Calculated properties

B3LYP-D4/C-PCM with 12 explicit outer waters gives the aqueous [AsO(C2H3O2)(OH)]⁻ ion (trigonal pyramidal, singlet, ligand bound by 1 carboxyl O; ligand, in any protonation state: acetate) an As–O(ligand carboxyl) bond distance (mean) of 2.043 Å, a d_avg(As=O) of 1.705 Å, an As–O(H) bond length (avg.) of 1.814 Å, a number of H-bonds donated by the solute to the outer waters of 1 and a number of H-bonds accepted by the solute from the outer waters of 6.
B3LYP-D4/C-PCM with 12 explicit outer waters gives [AsO2(C2O4)(OH)]²⁻ in aqueous solution (tetrahedral, singlet, ligand bound by 1 carboxyl O; ligand, in any protonation state: oxalate) an As–O(ligand carboxyl) bond distance (mean) of 1.859 Å, a d_avg(As=O) of 1.659 Å, an As–O(H) bond length (avg.) of 1.733 Å, a number of H-bonds donated by the solute to the outer waters of 1 and a number of H-bonds accepted by the solute from the outer waters of 9.